Simulation summary

Compound	Space group	Method	ΔE$_{f}$ [eV atom⁻¹]
orthorhombic Ac1 La7 O8 Se2 Te2	Amm2	r²SCAN+rVV10	-3.37
Al3V8(BO3)11	R32	r2SCAN	-2.70
trigonal Al1 Ge2 N10 Sc2 Ti4	P$\bar{3}$m1	r2SCAN	-1.42
rhombohedral BiAlO$_{3}$	-	r²SCANh	-2.25
cubic Mo1 W3	Pm$\bar{3}$n	r²SCAN+rVV10	0.13
orthorhombic B6 Na1 Sn1	Cmce	r2SCAN	0.06
orthorhombic H3 Li2 Pd1	Cmmm	r2SCAN	-0.39
NF3	I23	r²SCAN+rVV10	-0.55
orthorhombic B6 Mo1 Nb2 Tc1	Amm2	r2SCAN	-0.64
KCuB3Se	I4/mmm	r2SCAN	-0.31
orthorhombic B1 Br1 Cd1 Cu2 S3	Pmn2$_{1}$	HSE06	-0.51
PtGe2	Fm-3m	r2SCAN	-0.27
monoclinic F8 N3 O5 Ti8	Pm	r2SCAN	-3.01
Sn2IrO6	P42/mnm	r2SCAN	-1.50
rhombohedral Cl1 Nb1 O1	R3m	r²SCAN+rVV10	-1.99
tetragonal Cu1 Li1 Te1	I$\bar{4}$c2	r2SCAN	-0.60
trigonal Au1 Ca1 I1	P$\bar{3}$m1	optB86b-vdW	-1.13
Rb2ZrAs2	P42/mcm	r²SCAN+rVV10	-0.77
rhombohedral Ag1 O3 V1	R3c	r²SCAN+rVV10	-1.81
cubic Bi3 K8 O24 Ta5	Pm$\bar{3}$m	r2SCAN	-2.29
tetragonal Hf1 N1 Ta1	P4/nmm	r2SCAN	-1.23
rhombohedral Sn1 Ta8 Ti1	R3m	r2SCAN	-0.03
monoclinic Ca1 In1 Sr1 Te4 Y1	P2/m	HSEsol	-1.51
rhombohedral Ge2 N10 Sc3 Ti4	R$\bar{3}$m	r2SCAN	-1.53
rhombohedral S1 Sc2 Se1	R3m	PBEsol	-1.88
monoclinic B2 O6 Sc1 Ti1	P2$_{1}$/c	HSE06	-3.00
monoclinic Ba1 Ga2 La2 O8 Pb1	P2$_{1}$	r2SCAN	-2.72
cubic H48 Ni13 Sr16	Fm$\bar{3}$m	PBEsol	-0.51
hexagonal Al1 O5 Sc1 Zn2	P6$_{3}$/mmc	r2SCAN	-2.70
tetragonal O5 Pd2 Tl2	P4$_{2}$/mmc	r2SCAN	-0.64
monoclinic Ga1 Ge4 In1 Na2	Cc	r2SCAN	-0.16
FeTi6SbO16	C2/m	r2SCAN	-2.88